Computed values

According to r2SCAN+D3(BJ)-ATM, Ba2SrWO6 (Fm-3m) (on the lattice of Ba2SrSeO6) has a lowest optical phonon frequency at Γ (imaginary shown as negative) of -161.6 1/cm, a one-third of the trace of the high-frequency dielectric tensor of 4.194, an orientationally averaged refractive index in the long-wavelength limit of 2.048 and an optical birefringence (extraordinary minus ordinary) of 0.000. According to HSE06, MgZn₄Se₂Te₃ (I-4m2, no. 119) (-2.4% uniaxial strain along [001]) has an average lateral strain of 0.879 %.